| Compound | Symmetry | System | Functional | Volume per atom [Å3/atom] |
|---|---|---|---|---|
| GaB3NPAs2 | Cm | - | LAK | 13.1 |
| Al5SeP4 | R-3m, rhombohedral | - | hybrid DFT (HSE06) | 16.7 |
| CuTa4W5 | P4/mmm, tetragonal | - | PET-OMAD-S (machine-learned potential) | 16.0 |
| CoAl6Ge2 | P-6, hexagonal | - | DFT (PBEsol) | 16.2 |
| Ba3InO | Pm-3m, cubic | - | WC | 31.9 |
| LiCuHgSiS4 | I-4 | - | mBEEF | 19.9 |
| AlCl2Br | C2/m, monoclinic | - | rev-vdW-DF2 | 29.7 |
| Nb15Co | Cmmm, orthorhombic | uniaxial strain ∥ [010]: +1.6% | PET-MAD-S 1.6 (machine-learned potential) | 17.7 |